DFT results

Formula; Space group; Case; Theory; Remark; Result
TlGaO2; Ima2; neutral Tl vacancy, 32-atom cell, from the pure elements; r²SCAN+rVV10; -; energy of formation 1.98 eV
Ni2Sn; P6_3/mmc, no. 194; -; DFT-LDA; -; density of electronic states g(E) within roughly 0.4 eV on either side of the Fermi level 0.596 states/eV per atom
La2CoCrO6; R-3, no. 148; neutral Va_Cr center, 40-atom supercell, elemental reference states; GGA-PBEsol; -; energy of formation 4.12 eV
B5As3Sb2; C2; (100) surface, 3.9 Å film; GGA-PBEsol; doubtful; vacuum work function 4.69 eV
Ba2MgAu; R3m, no. 160; -; rev-vdW-DF2; -; density of electronic states g(E) within roughly 0.4 eV on either side of the Fermi level 0.981 states/eV per atom
Ti6Ga2P; P-62m, no. 189; -; r²SCAN; -; "a 6.940 Å; c 3.426 Å"
(100) TaNbSn surface; I4mm, no. 107; 12.3 Å slab; r²SCAN; -; computed E_gap 0.00 eV
W3Si5C8; Cm; neutral W vacancy (site 3 of 3), 32-atom cell; r²SCAN; -; "avg. 1NN radial relaxation around the defect (+ outward, − inward) 0.001 Å; largest atomic shift in the host crystal 0.156 Å"
(11-20) YLuO3 surface; R3c, no. 161; 8.5 Å slab; HSE; -; "mean nearest-neighbour (NN) spacing 2.164 Å; z_max − z_min of the slab's atomic positions 7.264 Å; shortest interatomic distance d_min 2.116 Å"
Pd2Te3; -; (10-10) film, about 11 Å thick; HSE; -; computed E_gap 0.00 eV
Cr2Ti3NbN6; P3m1, no. 156; neutral O_i center, 48-atom supercell; OFR2; -; "density of electronic states g(E) within roughly 0.4 eV on either side of the Fermi level 0.380 states/eV per atom; spin polarization near the Fermi level 0.05 %; net magnetic moment of the simulation cell (spin only) 19.89 μ_B; largest local magnetic moment (spin contribution) 2.566 μ_B"
FePd6Zn5; C2/m; (100) surface, 6.5 Å film; PBEsol+SOC; -; "density of electronic states g(E) within roughly 0.2 eV on either side of the Fermi level 0.516 states/eV per atom; largest local magnetic moment (spin contribution) 3.114 μ_B; largest orbital moment magnitude on any atom 0.028 μ_B"
In2AlBSb4; P1, no. 1; neutral Va_In center (site 1 of 2), 32-atom supercell; r²SCAN; -; density of electronic states g(E) within roughly 0.4 eV on either side of the Fermi level 0.236 states/eV per atom
Nb8Ni3Pt; I4mm; -; r²SCAN; -; bulk modulus K 194 GPa
SrPdP; P63/mmc; -; PET-MAD-S 1.6 (machine-learned potential); -; "elastic stiffness coefficient c44 32.14 GPa; Poisson's ratio (Voigt–Reuss–Hill average) 0.307; vL (polycrystal) 4.611 km/s; transverse wave speed cT in a polycrystalline solid 2.435 km/s; Debye temperature derived from elastic moduli 289.4 K"
4H-germanium carbide; -; neutral Cu_i center, 32-atom supercell; r²SCAN; -; largest atomic shift in the host crystal 0.106 Å
(001) RuBiAs surface; P2_1/c, no. 14; 9.0 Å slab; GGA-PBEsol; -; density of electronic states g(E) within roughly 0.2 eV on either side of the Fermi level 0.648 states/eV per atom
YInS2; R3m, no. 160; -; PET-OMat-S (machine-learned potential); -; cell volume per atom 26.1 Å³/atom
Ni2Ge; P63/mmc; Mo substituting for Ge, 8.33% Mo; r²SCAN; -; "a 3.999 Å; c 5.021 Å; mean distance between the dopant and its 11 nearest neighbours 2.518 Å; volume change per atom 0.735 %"
Mg6IrZn; I4/mmm, no. 139; Cu_Zn center, site fraction 1/9; GGA-PBEsol; -; density of electronic states g(E) within roughly 0.4 eV on either side of the Fermi level 0.319 states/eV per atom
Hf2Zr2Co2In5; P2/m, no. 10; neutral In_Hf center, 33-atom supercell, elemental reference states; HSE; doubtful: it includes the strain energy of another functional's geometry; energy of formation 1.45 eV
Au7Cu2; P-31m, no. 162; Pt_Au center (next to 6 Au and 6 Cu), site fraction 1/21; r²SCAN; doubtful; density of electronic states g(E) within roughly 0.4 eV on either side of the Fermi level 0.241 states/eV per atom
ZrTiV2N4; R-3m, no. 166; -; GGA-PBEsol; -; density of electronic states g(E) within roughly 0.4 eV on either side of the Fermi level 0.622 states/eV per atom
Sc4CSeS2; Cmmm; -; HSE; -; "density of electronic states g(E) within roughly 0.4 eV on either side of the Fermi level 0.249 states/eV per atom; polycrystalline shear modulus in the Voigt-Reuss-Hill approximation 81.00 GPa; modulus of elasticity (Hill average) 195.8 GPa; Γ-point frequency of the computational cell's topmost phonon branch 482.5 1/cm; ΔE_mix vs. Cmmm Sc4CSe3 and Cmmm Sc4CS3 -32.51 meV per atom; Poisson's ratio (Voigt–Reuss–Hill average) 0.208"